Ti3Ta2NbRu6 in Fmm2, V substituting for Ti (site 3 of 3), 1 in 6 by mBEEF (remark: doubtful: it includes the strain energy of another functional's geometry) => substitution energy E_sub 0.90 eV
InS in Pnnm, point defect Si_S, 1 of 16 replaced by MS1 (remark: doubtful: it includes the strain energy of another functional's geometry) => substitution energy E_sub 2.57 eV
VLuO4 in C2/c, point defect Pt_Lu, 1 of 4 replaced by WC (remark: doubtful: it includes the strain energy of another functional's geometry) => substitution energy E_sub 11.07 eV
Be3Sr3LiB3O9F4 in R3m, point defect Cl_F (3-fold site), 1 of 8 replaced by SevenNet-0 (machine-learned potential) => substitution energy E_sub 3.66 eV
Heusler-type Mn3Si, point defect Fe_Si, 1 of 8 replaced by PBEsol (remark: doubtful) => substitution energy E_sub 2.23 eV
beta-Si3N4, point defect Cd_Si, 1 of 18 replaced by LDA (remark: doubtful: it includes the strain energy of another functional's geometry) => substitution energy E_sub 8.69 eV
Al3Mo4 in I4/mmm, point defect Pb_Al (next to 8 Al and 6 Mo), 1 of 15 replaced by HSE06 => substitution energy E_sub 1.97 eV
NaCNS in Pnma, P substituting for S, 1 in 8 by AM05 (remark: doubtful: it includes the strain energy of another functional's geometry) => substitution energy E_sub 2.28 eV